{"formula": "CaMgTe2O8", "sg": "P2/c", "xc": "HSE06", "theoretical least direct gap [eV]": 4.06}
{"formula": "MnBO3", "sg": "C2/c", "xc": "HSE06", "theoretical least direct gap [eV]": 2.81}
{"formula": "pyrochlore Cd2Sb2O7", "xc": "HSE06", "theoretical least direct gap [eV]": 2.47, "theoretical band gap with spin-orbit coupling [eV]": 2.33, "density [g/cm³]": 7.08, "energy above competing phases [meV/atom]": -47}
{"formula": "triclinic SiAsS", "sg": "P-1, No. 2", "xc": "HSE06", "theoretical least direct gap [eV]": 2.60, "theoretical band gap with spin-orbit coupling [eV]": 1.94}
{"formula": "tetragonal MgCu2GeTe4", "sg": "I-42m, No. 121", "xc": "HSE06", "theoretical least direct gap [eV]": 0.92}
{"formula": "orthorhombic HgCsTe", "sg": "Immm, No. 71", "xc": "HSE06", "theoretical least direct gap [eV]": 1.00, "theoretical band gap with spin-orbit coupling [eV]": 0.95}
{"formula": "tetragonal CaCs2Br4", "sg": "I4/mmm, No. 139", "xc": "HSE06", "theoretical least direct gap [eV]": 5.64}
{"formula": "monoclinic Ga8O18B4", "sg": "Cm, No. 8", "xc": "HSE06", "theoretical least direct gap [eV]": 4.82, "density [g/cm³]": 4.35, "energy above competing phases [meV/atom]": 6, "experiment": "Ga8O18B4 (C2/m): band gap 4.46 eV (powder, sol-gel synthesis)"}